- AgCl6Fe (P-1): r²SCAN+rVV10 volumetric mass density 3.32 g/cc, energy relative to competing phases 52 meV per atom, cohesive energy 2.76 eV atom⁻¹
- K2NaNi3O6 (P2/m): r²SCAN+U maximum local moment m_max 0.86 μ_B, saturation magnetic polarisation Js 0.00 T, ferromagnetic stabilization energy relative to the lowest competing magnetic order -3 meV per magnetic atom